Crystal, Case, Method, Remark, Result
SnSSe (S-Sn-Se from the bottom) on ZrS2 bilayer in AbC CbA stacking, "stacking sequence read from the bottom up, capital letters denote anions, lattice-matched by strain", optB86b-vdW, not checked against measurements, "out-of-plane potential difference (top minus bottom, in vacuum) 418.1 mV"
CH3CH2O on the (0001) surface of ruthenium precovered with 5.9 CH3 species per nm², in-plane cell area 1.02 nm², rev-vdW-DF2, this method missed its lab check on clean surfaces, formation energy w.r.t. CH4(g) + H2O(g) + H2(g) 1.05 eV; shift in adsorption energy vs. the clean surface (positive if weaker) 0.35 eV
cubic GaAs, "defect pair of antisite Ga on the As sublattice and a C dopant on an As site, charge 0, spin 1/2, about Cs symmetry, nucleus: Ga with 1 Ga at 2.38 Å and 3 As at 2.45 to 2.47 Å, 2.38 Å from the atom with the most spin", r²SCAN on HSE06 geometries, probably depends on the cell's size, net spin within the atom's Voronoi cell -0.002 electrons
elementary step H2* → 2 H* on the Al/Rh-terminated (110) surface of RhAl bearing 6.9 preadsorbed Cl per nm², in-plane cell area 1.01 nm², RPBE//rev-vdW-DF2, any barrier to entering the layer is left out, ETS relative to the gas-phase reactant -0.06 eV